Calculated properties

Calculations on I-42d SiO2(001) on Im-3m Nb(100) with r²SCAN+rVV10 (remark: this method missed its lab check) yield a static dielectric constant ε_⊥ of the film perpendicular to its plane of 3.92.

Calculations on F-43m AlAs(110) on F-43m InP(110) with r²SCAN+rVV10 with dielectric-dependent hybrid r²SCAN band edges (remark: this method missed its lab check) yield a barrier height for electrons going from InP to AlAs of 0.44 eV.

Calculations on monoclinic NbAs2(10-1) on a cubic SnTe(100) substrate with r²SCAN+rVV10 (remark: this method failed a lab check: work of separation) yield a W_sep of 0.66 J m⁻².

With r²SCAN+rVV10, we obtain for cubic YZn(100) on a polar orthorhombic ZrO2(100) substrate (remark: this method failed a lab check: work of separation) a W_sep of 2.96 J m⁻².

With r2SCAN, we obtain for Ge_Si substitutional defect at the C54 TiSi2(311)/Si(111) interface (1.3·10¹⁴ at./cm²) (remark: an idealized interface; this method failed its lab check) an electron barrier height of 0.28 eV and a φ_B,p of 0.50 eV.

With HSE06 + SOC, we obtain for the InAlAs (In fraction 0.3125)/AlAsSb (Sb fraction 0.25) heterojunction, coherently strained to (001)-oriented In0.4375Ga0.5625As a barrier height for electrons going from In0.3125Al0.6875As to AlAs0.75Sb0.25 of -0.089 eV, a barrier height for holes going from In0.3125Al0.6875As to AlAs0.75Sb0.25 of -0.152 eV, a calculated band gap of In0.3125Al0.6875As of 1.798 eV and a calculated band gap of AlAs0.75Sb0.25 of 1.557 eV.

Calculations on the crystalline HfVN2/ZrO2 interface with r2SCAN (remark: a learned potential made the glass; this method failed its lab check) yield a Φ_m,eff of 3.685 eV.

Calculations on zircon TbVO4(110) on a cuprite Cu2O(111) substrate with r²SCAN+rVV10 yield a W_sep of 1.24 J m⁻², a minimum interfacial distance of 1.84 Å and an interfacial dipole shift of 0.16 eV.